Calculated properties

At the r²SCAN+rVV10 level, a surface O atom (bonded to Hf, and to Ga of the adsorbate; 0.1 Å above the adsorbate-free surface's top heavy atom) beside the adsorbed product of the step O-H* + O-Ga(OH)2* → (O)2Ga(OH)* + H2O (earlier: GaMe3 binds at O-H and loses Me as CH4, then H2O replaces the grafted group's Me with OH, releasing CH4 (twice)) on HfO2(-111) (monoclinic, hydroxylated, 2.3 terminal OH nm⁻² + 2.3 bridging OH nm⁻²) (adsorbate coverage of 0.76 per nm²) (remark: the product may have lower forms) shows an O–Hf bond length of 2.05 Å and an O–Ga bond length to the adsorbate of 1.74 Å.